Computed values

In3Sn5 (Pmmm)
functional: PBEsol+D3(BJ)
electronic density of states near the Fermi level (within about 0.2 eV): 0.483 states/eV per atom

C6H4BrPO2 (P1), pressurized to 2 GPa
functional: HSE06+BSE
binding energy Eb of the lowest-energy direct exciton: 1.508 eV
lowest dipole-allowed exciton energy: 2.760 eV

Co2CuAl3 (P4/mmm)
functional: r2SCAN+rVV10
electronic density of states near the Fermi level (within about 0.2 eV): 0.367 states/eV per atom

ordered In0.25Al0.75P0.25As0.75 (P3m1)
functional: HSE06
remark: doubtful: it includes the strain energy of another functional's geometry
enthalpy of formation: -0.55 eV per atom